Calculated properties

- K3NaAu2Sb2 in Pm, Pb substituting for Au, 1 in 8: DFT-HSE06 (remark: doubtful) substitution energy E_sub 1.45 eV